Calculated properties

Compound	Symmetry	Case	Theory	Remark	Result
TaW3	Immm	-	WC	-	density of states within about 0.2 eV of the Fermi level 0.378 states/eV per atom; mean Fermi velocity 7.772 10⁵ m/s
SnAu intermetallic	Pm-3m	(110) face, t_film = 14.8 Å	r²SCAN	-	density of states within about 0.2 eV of the Fermi level 0.424 states/eV per atom
TiPd2Sn intermetallic	-	(100) slab, ~8 Å thick ({110} of the parent tetragonal lattice)	GGA-PBEsol	-	density of states within about 0.2 eV of the Fermi level 1.055 states/eV per atom
Zr2ZnIn intermetallic	P4/mmm	(110) face, t_film = 6.4 Å	r²SCAN	doubtful	density of states within about 0.2 eV of the Fermi level 0.964 states/eV per atom
Zn2SnAs3 (zinc tin arsenide)	Cc	(010) face, t_film = 12.2 Å	GGA-PBEsol	-	density of states within about 0.2 eV of the Fermi level 0.438 states/eV per atom
SrPtAuAl5 intermetallic	Imm2	(100) face, t_film = 4.1 Å	r²SCAN	doubtful	density of states within about 0.2 eV of the Fermi level 0.614 states/eV per atom
Ni7Cu3 intermetallic	C2/m	(110) face, t_film = 10.1 Å	GGA-PBEsol	-	density of states within about 0.2 eV of the Fermi level 1.371 states/eV per atom; spin polarisation near the Fermi level -65.66 %; largest spin moment on one atom 0.673 μB
AlNbC2 (aluminum niobium carbide)	R-3m	(11-20) face, t_film = 9.3 Å	WC	-	density of states within about 0.2 eV of the Fermi level 0.291 states/eV per atom
Mn6Co5Ni	Immm	(001) surface, 18.0 Å film	BEEF-vdW	-	density of states within about 0.2 eV of the Fermi level 0.914 states/eV per atom; spin polarisation near the Fermi level 50.35 %; largest spin moment on one atom 3.450 μB
NbCu2 intermetallic	P6/mmm	-	r²SCAN	-	density of states within about 0.2 eV of the Fermi level 0.276 states/eV per atom; mean Fermi velocity 5.796 10⁵ m/s
SrMg2PtGa	I4mm	-	MVS	-	density of states within about 0.2 eV of the Fermi level 0.518 states/eV per atom
VFePtPd intermetallic	I-4m2	-	vdW-DF2	doubtful	density of states within about 0.2 eV of the Fermi level 0.890 states/eV per atom; mean Fermi velocity 2.565 10⁵ m/s; spin polarisation near the Fermi level -65.74 %; largest spin moment on one atom 2.590 μB